Formula & System & Method & Cubic anharmonicity of the forces at classical thermal amplitudes as a percentage of the harmonic term & % of heat-carrying phonon scattering from 4ph processes & Wave-like tunneling share of κ_L in percent \\
\hline
FeB-type HfSi & at a temperature of 600 K & DFT (r2SCAN) & 17 & 16 & 0.00 \\